Calculated properties

free-standing (101) slab of polar orthorhombic (Pca21) HfO2 with 6 cation layers, 1 O²⁻ relocated to the positive face from the negative face for every 73 Å², 1 by 2 surface cell, polar direction parallel to c by r2SCAN+rVV10 (remark: not checked against measurements) => ⟨q_Bader⟩ of cations in cation layer 1 (numbered from the surface that P points to) 2.57 e, ⟨q_Bader⟩ of cations in cation layer 2 (numbered from the surface that P points to) 2.64 e, ⟨q_Bader⟩ of cations in cation layer 3 (numbered from the surface that P points to) 2.65 e, ⟨q_Bader⟩ of cations in cation layer 4 (numbered from the surface that P points to) 2.66 e, ⟨q_Bader⟩ of cations in cation layer 5 (numbered from the surface that P points to) 2.65 e, ⟨q_Bader⟩ of cations in cation layer 6 (numbered from the surface that P points to) 2.58 e
amorphous In-Ga-Zn-O (In:Ga:Zn = 3:1:1), O atom (bonded to 2 In and 1 Ga at 1.81 to 2.17 Å), quenched structure 4, no defects by LAK on r2SCAN geometries (remark: such values missed their lab check; a learned potential made the glass; the sign means little, as η is near 1) => ¹⁷O NMR quadrupolar coupling parameter C_Q 3.61 MHz
amorphous Si3N4 with surface densities of 4.3 NH2 and 4.3 NH per nm², reaction [C5H7O2]* + HfCpCl3 → Cl* + [C5H7O2]Hf(C5H5)Cl2 (HfCpCl3 = trichloro(cyclopentadienyl)hafnium) at a full inhibitor layer of acetylacetone (enol) (bound by Hacac + NH2* → C5H7O2* + NH3; 3.4 per nm²), 1.16 nm² surface unit cell, gas-phase pressure of 10 Pa by transition-state theory on optB88-vdW//r2SCAN+rVV10 (remark: not checked against measurements; from a constrained structure, not a true saddle; its edge-sharing tetrahedra may be unusually reactive; one patch of a glass that a learned potential made; the slab has a lower form; with estimated vibrations) => Arrhenius activation energy at 250 °C, relative to the adsorbed state 4.43 eV, log10 of the surface reaction rate constant relative to the adsorbed state, k in s⁻¹, T = 250 °C -29.6, log10 of the reactive sticking probability at 250 °C -38.7
CCHCH(O)CCC adsorbed on Ru(10-11) by RPBE//rev-vdW-DF2 (remark: the same calculation in rev-vdW-DF2 missed its lab check) => energy of formation from CH4(g), H2O(g) and H2(g) 8.97 eV
the aqueous reaction H2O + Si(SiH3)(OSiH3)3 → Si(OH)(OSiH3)3 + SiH4, undissociated molecules at 1 mol/L in pure water, no explicit solvent by LC-ωPBE-D3(BJ)/SMD//B3LYP-D4 (remark: checked against only a few measurements) => free energy of reaction ΔGr (T = 25 °C) -110.3 kJ/mol
tetragonal PbTiO3, silicon incorporated on the lead sublattice by DD-RSH-CAM (remark: a lower state may be missing) => full width at half maximum of the emission band at 300 K for hole capture at charge +1 0.88 eV
acid dissociation [Ce(C2H3O2)(H2O)7]²⁺ ⇌ [Ce(C2H3O2)(OH)(H2O)5]⁺ + H2O + H⁺ in water, ligand, in any protonation state: acetate by ωB97M-V/C-PCM//B3LYP-D4 with no outer waters and a literature proton hydration energy (remark: the same calculation in ωB97M-V/SMD missed its lab check) => pK_a at 25 °C 4.4
AlH(CH3)2Cl/CoAl(110) with mixed Al/Co termination by RPBE//rev-vdW-DF2 (remark: the same calculation in rev-vdW-DF2 missed its lab check; some starts fell apart, so it may be short-lived) => E_f (vs. Al(s), CH4(g), HCl(g), H2(g)) -0.53 eV